At the PBEsol level, Pt$_5$Rh (P$\bar{6}$2m) shows a ΔE$_f$ of 0.1 eV atom⁻¹.
According to MACE-MPA-0 (machine-learned potential), WTiRh$_6$ (P$\bar{6}$m2) has a ΔE$_f$ of -0.4 eV atom⁻¹.
At the HSE06 level, TaZr$_2$ (P6/mmm) shows a ΔE$_f$ of 0.2 eV atom⁻¹.
At the PBEsol level, Ga$_5$N$_3$As$_2$ (R3m) shows a ΔE$_f$ of -0.1 eV atom⁻¹.